First-principles data

Task: estimate the SCAN result for Ge3 S1 Sb2 Se2 Te3 (Cm) (remark: doubtful: it includes the strain energy of another functional's geometry).
Answer: formation energy per atom -0.07 eV/atom

Task: estimate the WC result for a slab model of the (0001) surface of Cd1 O3 Sn1 (~15 Å thick, indexed on the ordered crystal's axes).
Answer: theoretical electronic band gap 1.51 eV

Q: What does PBE+D3 give for O substituting for Br in Al2Se2ClBr (Pmm2) (under -1.2% of biaxial strain in the (001) plane (on the ordered crystal's own axes), 1 in 4)?
A: The substitution energy is -0.89 eV.

Q: What does PBE give for the (11-20) surface of Rb4IrAuC4 (P-3m1) (8.3 Å film)?
A: The theoretical min. direct gap is 0.230 eV.